Within PET-OMAD-S (machine-learned potential), InBP₂ in Pmc2₁ (remark: without LO-TO splitting) is found to have a top optical phonon of 704 cm-1.
Nb₄SiC₂P in P-6m2 was studied in AM05, where its calculated band gap equals 0.00 eV.
Within r²SCAN+D3(BJ), MgAgS₂O₆ in C2/m is found to have a volume of 13.1 Å³/atom.
Within DFT-PBEsol, AuInPd in R-3m is found to have an energy of formation of -0.18 eV/atom.
Within DFT-PBEsol, BaSrInGaAl₂ in Imm2 is found to have a volume of 27.4 Å³/atom.
BaTiRuAs₂ in I-4m2 was studied in mBEEF, where its volume equals 21.8 Å³/atom.
Mg₄IrPtSi₂ in P-6m2 was studied in PET-OMat-S (machine-learned potential) (remark: without LO-TO splitting), where its top optical phonon equals 344 cm-1.
Within DFT (r2SCAN), Mn₃Rh in Pm-3m is found to have a calculated band gap of 0.00 eV.
Hf₂WAl₃ in R-3m ([0001] axis strained uniaxially by +1.5%) was studied in PET-OMAD-S (machine-learned potential), where its energy relative to the unstrained cell equals 2.452 meV/atom and its uniaxial stress, positive in tension equals 3.067 GPa.
Within rVV10, HfSe₂Br₂ in P-1 is found to have a bulk modulus of 26 GPa.
Within vdW-DF-C09, Cu3C in P6322 is found to have a bulk modulus of 169 GPa.
CsBi2F7 in Cmmm (+1.5% uniaxial strain along [001]) was studied in DD-RSH-CAM, where its calculated smallest direct gap equals 7.121 eV.